{"compound": "InS", "space_group": "Fmm2", "method": "vdW-DF3-opt2", "E_form [eV/atom]": -0.61, "measured": "InS (Pnnm): formation enthalpy = -133.9 kJ/mol, or -0.6939 eV/atom (298 K)"}
{"compound": "InGa₄As₂Sb₃", "space_group": "R3m", "system": "-1.5% axial strain in the [0001] direction", "method": "PBEsol", "volume per atom [Å^3/atom]": 27.0}
{"compound": "SrOs₂O₆", "space_group": "P3̄1m", "method": "LDA", "c44 [GPa]": 45.45, "Poisson's ratio (Voigt–Reuss–Hill average)": 0.348, "polycrystalline longitudinal sound velocity [km s⁻¹]": 4.469, "speed of sound (shear waves, polycrystal) [km s⁻¹]": 2.157, "Debye characteristic temperature from elastic data [K]": 304.6}
{"compound": "SrMg₂AsP", "space_group": "P3m1", "system": "superlattice with a 3 + 3 repeat", "method": "r2SCAN", "E_form [eV/atom]": -1.15}
{"compound": "Zr3S2Se3Te", "space_group": "P3m1", "method": "LDA", "calculated electronic band gap [eV]": 0.00}
{"compound": "SrCa₂LaRh", "space_group": "P4/mmm", "method": "HSE06", "remark": "without LO-TO splitting", "maximum zone-center phonon frequency (no LO-TO splitting) [cm^-1]": 182}
{"compound": "Cd₅HgO₆", "space_group": "C2/m", "method": "optB88-vdW", "calculated electronic band gap [eV]": 0.00}
{"compound": "Pd₂AgAs", "space_group": "Fm3̄m", "method": "HISS", "DOS near EF (about ±0.2 eV) [states/eV per atom]": 0.285, "mean Fermi speed [10⁵ m/s]": 9.484}
{"compound": "TiTaNbMo3", "space_group": "Cmm2", "method": "r2SCAN", "lattice parameter a [Å]": 3.216, "cell parameter along the b axis [Å]": 4.615, "unit-cell parameter c [Å]": 13.26, "density [g/cm³]": 10.29, "mean nearest-neighbour distance [Å]": 2.719}
{"compound": "TiPtSi", "space_group": "P6̄2m", "method": "TPSS", "volume per atom [Å^3/atom]": 14.8}
{"compound": "Zr2RuSi2", "space_group": "P4/mbm", "method": "rSCAN", "E_form [eV/atom]": -0.97}
{"compound": "ScIrCoGa", "space_group": "F4̄3m", "method": "MACE-MPA-0 (machine-learned potential)", "E_form [eV/atom]": -0.62}
{"compound": "Pb₇SnSe₈", "space_group": "P4/mmm", "method": "PBEsol", "c44 [GPa]": 17.20, "Poisson's ratio (Voigt–Reuss–Hill average)": 0.267, "polycrystalline longitudinal sound velocity [km s⁻¹]": 3.401, "speed of sound (shear waves, polycrystal) [km s⁻¹]": 1.917, "Debye characteristic temperature from elastic data [K]": 208.6}
{"compound": "Ag₂CuGaF₆", "space_group": "C2/m", "method": "HSE06", "remark": "doubtful: it relaxed to a cell whose proportions differ from the given one's by over 8%", "lowest optical phonon frequency at Γ (imaginary shown as negative) [cm^-1]": 17.38}
{"compound": "Zn3InAlSe6", "space_group": "R3", "method": "CAM-B3LYP", "calculated electronic band gap [eV]": 4.94}
{"compound": "LuCoC2", "space_group": "Amm2", "system": "+1.5% shear strain between [001] and [010]", "method": "r2SCAN", "mean nearest-neighbour distance [Å]": 1.800, "shortest C–X distance (X in the first shell) [Å]": 1.376, "maximum first-shell bond length around carbon [Å]": 1.376}
{"compound": "Ti₂Au₂C", "space_group": "R3̄m", "method": "r2SCAN", "electrical resistivity at 300 K [uOhm cm]": 54.6}
{"compound": "Ti2Pt", "space_group": "I4/mmm", "method": "HSE06", "remark": "without LO-TO splitting", "maximum zone-center phonon frequency (no LO-TO splitting) [cm^-1]": 344}
{"compound": "Zr2VC3", "space_group": "P-3m1", "method": "PBEsol", "compression modulus [GPa]": 258}
{"compound": "K₄CdBi₂", "space_group": "R3̄m", "method": "PET-OMAD-S (machine-learned potential)", "compression modulus [GPa]": 11}
{"compound": "CSi₇", "space_group": "R3", "method": "PBEsol", "Poisson's ratio (Voigt–Reuss–Hill average)": 0.196, "Vickers hardness (empirical model) [GPa]": 6.251, "polycrystalline longitudinal sound velocity [km s⁻¹]": 6.137, "speed of sound (shear waves, polycrystal) [km s⁻¹]": 3.772, "Debye characteristic temperature from elastic data [K]": 503.9}
{"compound": "Y₂ZnAl", "space_group": "Fm3̄m", "method": "r2SCAN", "electron-phonon coupling constant λ": 0.274, "electronic mean free path at T = 300 K [nm]": 6.888}
{"compound": "InAlPSb", "space_group": "Pmm2", "method": "r2SCAN", "volume per atom [Å^3/atom]": 27.1}
{"compound": "MgCdSSe", "space_group": "Pmm2", "system": "pressure: 1.5 GPa", "method": "r2SCAN", "volume per atom [Å^3/atom]": 25.0}